Simulation summary

We ran transition-state theory on PBEsol on one adsorbed Zn atom on an Rh(110) substrate (remark: the same calculation in r2SCAN+rVV10 missed its lab check on barriers) and found that its per-path rate constant for hopping in the direction with the second-lowest barrier at 25 °C is 1.7e-07 s⁻¹, its per-path rate constant for hopping in the direction with the second-lowest barrier at 100 °C is 0.0013 s⁻¹, its per-path rate constant for hopping in the direction with the second-lowest barrier at 250 °C is 36 s⁻¹ and its per-path rate constant for hopping in the direction with the second-lowest barrier at 400 °C is 10000 s⁻¹.
We ran HISS + transition-state theory with r²SCAN prefactors on H_i in low-density a-InGaZnO4 (ρ = 5.53 g/cm³) (168-atom sample no. 8) (remark: a learned potential made the glass; the activation energy is too high, to judge by measurements) and found that its log₁₀(D / cm² s⁻¹) at 100 °C for EF = E_CBM, including trapping at q = -1 is -21.6 and its log₁₀(D / cm² s⁻¹) at 200 °C for EF = E_CBM, including trapping at q = -1 is -17.2.
We ran r2SCAN on layered hexagonal AlN doped with 8.33 cat% Y, held flat (clamped to the wurtzite phase's (0001) plane at +1% biaxial strain, one quasi-random Al44Y4N48 cell) (remark: not checked against measurements) and found that its lattice constant a is 3.202 Å and its lattice constant c is 4.477 Å.
When an O atom (bonded to 1 In and 2 Ga at 1.81 to 2.31 Å) in a-InGaO (In:Ga = 1:5) (defect-free, quenched sample 6) is calculated with HSE06 on r²SCAN geometries (remark: such values missed their lab check; a learned potential made the glass), the electric quadrupole coupling constant C_Q of the O-17 nucleus is 5.04 MHz.
We ran r²SCAN on HSE06 geometries on Al on Si's site next to Mg on Si's site in β-Si3N4 in P63/m (charge 0, spin 1/2, about C1 symmetry, nucleus: Mg with 4 N at 1.91 to 2.05 Å, part of the defect, 2.05 Å from the atom with the most spin) and found that its ²⁵Mg NQCC is -16.7 MHz and its spin density integrated over the atom's Voronoi cell is -0.004 electrons.
We ran CCSD(T)//ωB97X-D3(BJ) on gaseous TiCl3(OEt) (name: trichloro(ethoxo)titanium) (remark: not checked against measurements) and found that its vertical ionisation energy (VIE) is 11.21 eV and its EA (vertical) is 1.35 eV.
We ran r²SCAN+rVV10 on a C atom (bonded to 3 F and C; C-F 1.32 to 1.41 Å, C-C 1.50 Å) of intact adsorbed hexafluoroacetylacetone (enol) on bare β-Ga2O3(010) (coverage 0.73 per nm²) (remark: the surface is metastable, as it has a lower form; at best metastable, as a reacted form is lower; a bond of the surface opens) and found that its height along the surface normal, measured from the adsorbate-free slab's topmost heavy atom is 2.7 Å.
We ran PBEsol on HSE06 geometries on a nearest-neighbor Ca_Al–Ca_Al pair in AlN (charge +1, spin 3/2, about C1 symmetry, nucleus: Al with 4 N at 1.86 to 1.89 Å, 1.86 Å from the atom with the most spin) (remark: the ground state is unsure) and found that its ²⁷Al nuclear quadrupole coupling constant (NQCC) is 3.41 MHz and its spin density integrated over the atom's Voronoi cell is 0.000 electrons.
We ran LAK on r²SCAN geometries on P-site-doped AlP (F-43m) with 7.6×10²⁰ C atoms per cm³ (3.12% of that sublattice) (periodic array of neutral dopants, at the undoped r2SCAN lattice, no spin-orbit coupling) (remark: not checked against measurements) and found that its rms hole–impurity matrix element times supercell volume at momentum transfer 0.57 Å⁻¹, 0.15 eV from the band edge is 34 eV Å³.
When Cr diffusing interstitially in AlV2C in P63/mmc is calculated with PBEsol on r²SCAN geometries (remark: not checked against measurements), the barrier to migration parallel to the (001) plane is 0.46 eV, the upper bound on the migration barrier for three-dimensional diffusion is 4.35 eV and the solution energy at the highest saddle point, relative to bulk Cr is 4.52 eV.
We ran HSE06 on Ni_W–H_ad complex in free-standing monolayer 2H-WS2 (remark: a hybrid suits the metal reservoir poorly; a lower bound, as the guest's own compounds aren't counted; not checked against measurements) and found that its formation energy when neutral (W-rich, with Ni from fcc Ni and H from H2 gas) is 4.28 eV and its formation energy when neutral (S-rich, with Ni from fcc Ni and H from H2 gas) is 1.54 eV.
We ran HSE06 on r²SCAN geometries on a Ga atom (bonded to 4 O; 3.20 Å from the defect) at interstitial H (charge +1; as a hydroxyl; nearest metals Ga at 2.4 Å, Zn at 2.6 Å, Ga at 3.2 Å, Zn at 3.4 Å and Zn at 3.6 Å) in a-GaZnO (Ga:Zn = 1:1) (remark: such values missed their lab check; a learned potential made the glass; includes a lasting rearrangement of the glass; the sign means little, as η is near 1) and found that its ⁷¹Ga quadrupole coupling constant (C_Q) is -9.5 MHz.
When adsorbed SiHCl2 on Si-terminated TaSi2(10-12) carrying 7.9 pre-adsorbed Br per nm² (1.53 nm² cell) is calculated with RPBE//rev-vdW-DF2 (remark: the same calculation in rev-vdW-DF2 missed its lab check on clean surfaces; the surface itself rearranges; the layer rearranges into a higher form than its reference, and a lower one may exist; the layer has a lower arrangement that the search missed; may include a further rebuilding of the surface), the ΔEf (vs. HCl(g), SiH4(g), H2(g)) is 0.29 eV.
When a loss peak (mostly the O-H stretch of OH bonded to Hf; the higher in wavenumber of 2 such) in the infrared difference spectrum (after less before, reacting groups only, field normal to the surface, 20 cm-1 line width) of the step O-HfCl(OH)2* + H2O → O-Hf(OH)3* + HCl (earlier: HfCl4 binds at O-H and loses Cl as HCl, then H2O replaces the grafted group's Cl with OH, releasing HCl (twice)) on (101)-oriented alpha-cristobalite SiO2 with 4.9 Q3 Si-OH surface sites per nm² (1.6 nm² cell) is calculated with r²SCAN+rVV10 (remark: such values missed their lab check in r2SCAN+rVV10; the product may have lower forms), the harmonic frequency ω is 3856 cm-1.
We ran rev-vdW-DF2 on the band of the Ge-H stretch of GeH bonded to three Ge (one mode per cell) beside the reacting site before the step GeH4(g) → GeH3* + H* (at two bonded surface atoms (bare Ge and bare Ge)) on otherwise hydrogen-terminated Ge(110) surface (1.4 nm² cell) (remark: not checked against measurements) and found that its infrared band strength per cell for out-of-plane polarisation is 15 km/mol.
We ran r²SCAN-D4/SMD//B3LYP-D4 with no outer waters on the aqueous conversion of [Ni(HO2)(H2O)5]²⁺ (octahedral, quartet, ligand bound by 1 O, protonated at O) to [Ni(HO2)(H2O)5]²⁺ (octahedral, doublet, ligand bound by 1 O, protonated at O) (ligand, in any protonation state: peroxide) (remark: not checked against measurements; a ligand is largely a radical, so the oxidation state is only formal) and found that its change in standard Gibbs free energy at 25 °C is 11.8 kJ mol⁻¹.